Calculated properties

the gas-phase dissociative ionization e⁻ + Mo(NtBu)2(NH2)2 → Mo(NtBu)2(NH2)⁺ + NH2 + 2 e⁻ was studied in ωB97M-V//ωB97X-D3(BJ) (remark: not checked against measurements), where its thermochemical onset at 0 K equals 10.27 eV.
Within ωB97M-V//ωB97X-D3(BJ), the gas-phase dissociative ionization e⁻ + ZnCl(acac) → ZnCl + acac⁺ (rearranged) + 2 e⁻ (acac: acetylacetonato) (remark: not checked against measurements) is found to have a thermochemical onset at 0 K of 12.42 eV.
Within PBE0-D3(BJ)//ωB97X-D3(BJ), the EI fragmentation RuI(CO) + e⁻ → [CO]⁺ + RuI + 2e⁻ (gas phase) (remark: not checked against measurements; a ground state's spin is unsure) is found to have a thermochemical onset at 0 K of 16.03 eV.
the gas-phase dissociative ionization e⁻ + ReF → Re + F⁺ + 2 e⁻ was studied in B2GP-PLYP-D3(BJ)//ωB97X-D3(BJ) (remark: not checked against measurements; includes a large, rough spin-orbit shift; a ground state's spin is unsure), where its thermochemical onset at 0 K equals 21.79 eV.
Within PBE0-D3(BJ)//ωB97X-D3(BJ), the gas-phase dissociative ionization e⁻ + GaMe(PH3) → GaMe + PH3⁺ + 2 e⁻ (remark: not checked against measurements) is found to have a thermochemical onset at 0 K of 9.88 eV.
dissociative electron ionisation of an isolated TaH2F3 molecule into TaHF3⁺, atomic hydrogen and 2 outgoing electrons was studied in CCSD(T)//ωB97X-D3(BJ) (remark: not checked against measurements), where its thermochemical onset at 0 K equals 10.47 eV.
the gas-phase reaction e + Mo(PH3) → PH3⁺ + Mo + 2e was studied in CCSD(T)//ωB97X-D3(BJ) (remark: not checked against measurements; a species has a lower, rearranged form), where its thermochemical onset at 0 K equals 9.96 eV.
Within CCSD(T)//ωB97X-D3(BJ), the gas-phase dissociative ionization e⁻ + AlH2(tBu) → AlH2⁺ + tBu + 2 e⁻ (remark: not checked against measurements) is found to have a thermochemical onset at 0 K of 10.05 eV.
the electron-induced heterolysis SiH3(CF3) → SiH3⁺ + CF3⁻ in the gas phase was studied in B2GP-PLYP-D3(BJ)//ωB97X-D3(BJ) (remark: not checked against measurements), where its thermochemical onset at 0 K equals 9.91 eV.
Within B2GP-PLYP-D3(BJ)//ωB97X-D3(BJ), the gas-phase dissociative electron attachment e⁻ + SiBr4 → SiBr3⁻ + Br (remark: not checked against measurements) is found to have a thermochemical onset at 0 K of 0.67 eV.
the gas-phase dissociative electron attachment e⁻ + SiMeI3 → SiMeI2⁻ + I was studied in PBE0-D3(BJ)//ωB97X-D3(BJ) (remark: not checked against measurements), where its thermochemical onset at 0 K equals 0.55 eV.
the gas-phase dissociative ionization e⁻ + AsH2Me → AsH2⁺ + CH3 + 2 e⁻ was studied in CCSD(T)//ωB97X-D3(BJ) (remark: not checked against measurements), where its thermochemical onset at 0 K equals 11.96 eV.
Within r2SCAN-D4//ωB97X-D3(BJ), the gas-phase dissociative ionization e⁻ + MoCp2(NH2) → MoCp(NH2)⁺ + Cp + 2 e⁻ (remark: not checked against measurements) is found to have a thermochemical onset at 0 K of 9.25 eV.
the gas-phase dissociative electron attachment e⁻ + ZnMe(StBu) → Zn(StBu) + CH3⁻ was studied in B2GP-PLYP-D3(BJ)//ωB97X-D3(BJ) (remark: not checked against measurements), where its thermochemical onset at 0 K equals 3.09 eV.
Within PBE0-D3(BJ)//ωB97X-D3(BJ), the gas-phase dissociative electron attachment e⁻ + SiH3(hfac) → SiH3 + hfac⁻ (hfac: hexafluoroacetylacetonato) (remark: not checked against measurements) is found to have a thermochemical onset at 0 K of -0.04 eV.
electron-impact dissociative attachment of SeOF3 gas forming SeOF2 and F⁻ was studied in CCSD(T)//ωB97X-D3(BJ) (remark: not checked against measurements), where its thermochemical onset at 0 K equals -2.59 eV.